Calculated properties

We ran r2SCAN on the VC(11-20) surface (space group P-6m2) (9.8 Å slab) (remark: doubtful) and found that its workfunction is 4.2 eV. As measured, VC (Fm-3m) has a work function of 3.85 eV (298 K).
We ran LDA on the (100) surface of CaMnZn2 (space group P4/nmm) (4.0 Å film) and found that its workfunction is 2.0 eV.
When the Pt2GeSi(110) surface (space group P4mm) (9.8 Å slab) is calculated with PBE, the workfunction is 4.8 eV.
When a (001) film of VO2 (about 7 Å thick) is calculated with PBE, the workfunction is 4.8 eV.
We ran AM05 on the FeCoPd(100) surface (space group I4mm) (4.2 Å slab) and found that its workfunction is 4.0 eV.
We ran LDA on a 2D sheet of PdTaNbS6 (space group Cm) (thickness 1 layer) and found that its workfunction is 5.9 eV.
We ran PBE on a (110) surface slab of AlAs (thickness ~12 Å, N replacing the outermost As atoms) (remark: doubtful) and found that its workfunction is 4.7 eV.
When the (010) surface of VNbS4 (space group Cmmm) (16.6 Å film) is calculated with PBEsol, the workfunction is 5.4 eV.
When the δ-Ni2Al3(0001) surface (19.7 Å slab) is calculated with PBE, the workfunction is 4.2 eV.
We ran PBEsol on the β-CoAl(110) surface (7.9 Å slab) and found that its workfunction is 5.0 eV.
We ran LDA on a 2D sheet of CoTe2 (space group P-3m1) (thickness 1 layer) and found that its workfunction is 5.1 eV.
We ran MS2 on a (010) film of Ti2GaSi (about 10 Å thick (on the ordered crystal's own axes), with Cd for the outermost Ga) (remark: doubtful) and found that its workfunction is 4.2 eV.
When Ge substituting for Al (4-fold site) in a sheet of CuAl2S4 (1 in 8) is calculated with PBEsol (remark: doubtful), the workfunction is 6.6 eV.
When Ge substituting for Si in a sheet of SnSiTe (12.5% Ge) is calculated with PBEsol (remark: doubtful), the workfunction is 4.7 eV.
When the (10-10) surface of PdTe2 (space group P-3m1) (17.5 Å film) is calculated with PBEsol, the workfunction is 4.8 eV.
We ran PBEsol on the MgHg2(110) surface (space group I4/mmm) (13.8 Å slab) and found that its workfunction is 3.4 eV.
When a (0001)-oriented surface of heazlewoodite (Ni3S2) (7.0 Å slab) is calculated with r2SCAN, the workfunction is 5.3 eV.
We ran r2SCAN on the TiNbB2(010) surface (space group Amm2) (4.9 Å slab) and found that its workfunction is 4.0 eV.
We ran PBEsol on the (110) surface of AgCuAl2 (space group Pmmm) (10.2 Å film) and found that its workfunction is 4.5 eV.
When a (111) surface slab of CoSi2 (thickness ~12 Å, W replacing the outermost Si atoms) is calculated with PBEsol, the workfunction is 4.4 eV.
When the (110) surface of β-SrSi2 (space group I41/amd) (7.8 Å film) is calculated with PBEsol, the workfunction is 3.3 eV.
We ran PBE on the PtNiSi2(010) surface (space group Pmc21) (5.8 Å slab) and found that its workfunction is 4.7 eV.
We ran PBE on the hcp Rh(11-20) surface (space group P63/mmc) (8.2 Å slab) and found that its workfunction is 4.6 eV. In experiments on Rh (Fm-3m), the work function is 4.98 eV (thermionic emission).
When the (10-10) surface of NaInO2 (space group R-3m) (4.7 Å film) is calculated with WC, the workfunction is 4.2 eV.